Calculated properties

NaBeSb (space group No. 194), ε_biax = -1.6% in the (0001) plane
functional: r²SCAN
E(ε) − E(0): 6.503 meV atom⁻¹
mean in-plane stress σ_∥ (positive = tensile): -2.728 GPa

GaS, isolated sheet, uniaxial strain ε_yy = +1.6%, y in-plane and ⊥ shortest lattice vector
functional: GGA-PBE
lowest zone-center optical phonon frequency (negative if imaginary): 68.58 cm^-1

W2MoReS8 (space group P-6m2), +1% biaxial strain in the (0001) plane
functional: PBE+D3(BJ)
lattice parameter a: 3.180 Å
cell parameter along the c axis: 23.95 Å
D_calc: 7.174 g/cm3
nearest-neighbor distance averaged over all atoms: 2.406 Å
shortest S nearest-neighbour distance: 2.390 Å
maximum distance from S to its first-shell neighbors: 2.414 Å

orthorhombic HgO, shear strain of +0.75% between the [001] and [100] directions
functional: MACE-MPA-0+D3(BJ) (machine-learned potential)
E(ε) − E(0): 0.025 meV atom⁻¹
shearing stress (τ): 0.061 GPa